Calculated properties

tetragonal LuScRuCu (space group #129) by r2SCAN → density 8.96 g/cm³, cohesive energy 5.07 eV/atom, states at Fermi level 0.603 per eV per atom
VSe (space group P63/mmc) by HSE06 → net magnetic moment 0.00 μB/atom
tetragonal La$_3$AuO$_4$ (space group #123) by HSE06 → net magnetic moment 0.00 μB/atom
CoI2 (space group P-4m2) by r²SCAN+rVV10 → largest atomic moment 2.39 μB, magnetisation 0.00 T, lead of parallel spins over the best other order -69 meV per magnetic atom
orthorhombic Li$_3$AlP$_2$ (space group #64) by DD-r²SCANH → excess of the least direct gap over the band gap by DD-r2SCANH 0.00 eV
Na2CrCl4 (space group Ibam) by r²SCAN+U → largest atomic moment 3.34 μB, magnetisation 0.00 T, lead of parallel spins over the best other order -38 meV per magnetic atom
orthorhombic SrAg$_2$SnSe$_4$ (space group #23) by HSEsol → volume 26.3 Å³/atom
monoclinic FeCrF$_6$ (space group #14) by HSE06 → theoretical band gap 4.14 eV
Co₂CeP₂ (space group #139) by r2SCAN → bulk modulus 138 GPa
monoclinic Cs$_2$NaAcI$_6$ (space group #14) by HSE06 → theoretical least direct gap 4.95 eV
orthorhombic LiCoVO$_4$ (lithium cobalt vanadium oxide) (space group #74) by r²SCAN+U → formation energy -2.14 eV/atom
orthorhombic NdBO$_3$ (neodymium borate) (space group #62) by PBE (remark: 4f levels left out) → theoretical least direct gap 4.68 eV
IrOsLaB₂ (space group #15) by r2SCAN → shear modulus 65 GPa, Young's modulus 176 GPa
Li4MgSe3 (space group Imm2) by r2SCAN → electronic permittivity by r2SCAN 3.99
monoclinic TlSr$_2$VO$_6$ (space group #14) by DD-r²SCANH with spin-orbit coupling → excess of the least direct gap over the band gap by DD-r2SCANH 0.39 eV
tetragonal Ti$_2$TaTc (space group #99) by r²SCAN+rVV10 → density 9.49 g/cm³, cohesive energy 6.47 eV/atom, states at Fermi level 0.69 per eV per atom
ThCs₂I₃Cl₃ (space group #31) by HSE06 → theoretical least direct gap 4.70 eV
CuFeF6 (space group P21/c) by r2SCAN → density 3.92 g/cm³, energy above competing phases -18 meV/atom, cohesive energy 3.89 eV/atom
Na3Li2Mn6P6 (space group Cmm2) by r2SCAN → largest atomic moment 3.56 μB, magnetisation 0.00 T, size of the spin polarisation at Fermi level 0.0 %, lead of parallel spins over the best other order -477 meV per magnetic atom
monoclinic CaMgO$_2$ (calcium magnesium dioxide) (space group #11), no spin by r²SCAN+U → volume 11.5 Å³/atom
triclinic Bi$_2$U$_2$Ta$_2$O$_{13}$ (space group #1) by r2SCAN (remark: the magnetic order is undecided) → net magnetic moment 0.11 μB/atom
orthorhombic Cs$_2$Pd$_3$S$_4$ (space group #69) by PBE → net magnetic moment 0.00 μB/atom
rhombohedral CsBiS$_2$ (space group #166) by HSE06 → theoretical band gap 1.91 eV; vs measured: CsBiS2 (γ): band gap 1.1 eV
orthorhombic RbBiFe$_2$O$_5$ (space group #36) by r²SCAN+rVV10 → density 5.99 g/cm³, energy above competing phases 31 meV/atom, cohesive energy 4.69 eV/atom